DFT results

amorphous mixed oxide of indium, gallium and zinc in the atomic proportions 1:4:1, O atom (bonded to 2 In and 1 Ga; 3.85 Å from the defect) at interstitial H (charge +1; as a hydroxyl; nearest metals Ga at 2.4 Å, Zn at 2.5 Å, Ga at 3.1 Å, Ga at 3.2 Å and Ga at 3.3 Å)
functional: DFT (r2SCAN)
remark: not checked against measurements; a learned potential made the glass; includes a lasting rearrangement of the glass; without the cell's charged background, about 0.2 eV higher per unit of positive charge; with the core hole its sign may differ
initial-state O 1s core-level shift (CLS) from the mean O binding energy in the defect-free film: -0.05 eV
change in the atom's initial-state O 1s binding energy on introducing the defect: 0.13 eV

non-crystalline Ga-Zn oxide of metal composition Ga:Zn = 1:5, O atom (bonded to 4 Zn; 3.72 Å from the defect) (the lower in shift of 2 such) at an O vacancy (charge +2; the missing O was bonded to 2 Ga and 1 Zn; nearest metals Ga at 2.1 Å, Zn at 2.6 Å, Zn at 3.0 Å, Ga at 3.3 Å and Zn at 3.4 Å)
functional: DFT (r2SCAN)
remark: not checked against measurements; a learned potential made the glass; without the cell's charged background, about 0.2 eV higher per unit of positive charge; with the core hole its sign may differ
initial-state O 1s core-level shift (CLS) from the mean O binding energy in the defect-free film: -0.18 eV
change in the atom's initial-state O 1s binding energy on introducing the defect: 0.02 eV